formula  symmetry  method  K_0 [GPa]
Au2AgIn  P4/mmm  PET-OMAD-S (machine-learned potential)  113
tetragonal Sr₂HFCl₂  P4̄m2  optPBE-vdW  46
monoclinic Rb₂LuScS₄  P2/m  PBEsol  50
BaMg3Se4  Pm-3m  PBEsol  53
cubic Hf₂WPt  Fm3̄m  MACE-MPA-0 (machine-learned potential)  206
Mo2TiS3Se3  P3m1  r2SCAN+rVV10  45
monoclinic CdSbO₂Cl  P2₁/m  PBEsol  56
cubic Mo₂WAl  Fm3̄m  PBEsol  239